compound & theory & remark & closest Cl(ads)–Co(surf) contact [Å] & r(C–N) within the adsorbate [Å] & r(N–Si) within the adsorbate [Å] & maximum Si-Cl bond length within the adsorbate [Å] \\
\hline
SiCl$_3$N(CH$_3$)$_2$ on Co/Si-terminated CoSi(100) & rev-vdW-DF2 & an adsorbed state has a lower form, perhaps behind a barrier & 2.40 & 1.47 & 1.71 & 2.08 \\